Simulation summary

- B11 TiCu: WC density of states within about 0.2 eV of the Fermi energy 0.609 states/eV per atom
- cubic Si7C (space group #215), -1.6% (111) biaxial strain: GFN1-xTB (tight binding) density of states within about 0.2 eV of the Fermi energy 0.151 states/eV per atom, elastic strain energy 6.833 meV atom⁻¹, average in-plane stress (tensile positive) -3.597 GPa